When diffusion of the pair of substitutional Mn and a vacancy on Si sites in bulk MnP-type NiSi is calculated with PBEsol (remark: not checked against measurements), the migration energy is 1.33 eV.
We ran r2SCAN+rVV10 on a Cl atom (in Cl2MoO; bonded to Mo) of reacted MoOCl4 (split into Cl2MoO (on Rh) and 2 × Cl (on Rh)) on bare Rh(111) (coverage 1.01 per nm²) (remark: other products may be lower) and found that its chlorine–molybdenum bond length is 2.27 Å and its height h above the top non-H atom of the adsorbate-free slab is 3.8 Å.